Computed values

compound	symmetry	case	functional	remark	result
ScAl	Pm$\bar{3}$m	Os impurity, element-rich limits at μ$_{i}$ = μ$_{i}$(pure element) or where a vacancy formation energy reaches zero, other compounds neglected	RPBE on r2SCAN geometries	the same calculation in r2SCAN missed its lab check	equilibrium activation energy for diffusion by the Al vacancy mechanism, relative to its most stable site (Sc-rich limit) 2.88 eV; Q (V_Al mechanism, equilibrium, Al-rich, from the most stable site) 3.74 eV
AuAl$_{2}$	Fm$\bar{3}$m	Zn impurity, element-rich limits at μ$_{i}$ = μ$_{i}$(pure element) or where a vacancy formation energy reaches zero, other compounds neglected	PBEsol on r2SCAN geometries	the same calculation in r2SCAN missed its lab check	equilibrium activation energy for diffusion by the Al vacancy mechanism, relative to its most stable site (Au-rich limit) 2.19 eV; Q (V_Al mechanism, equilibrium, Al-rich, from the most stable site) 3.22 eV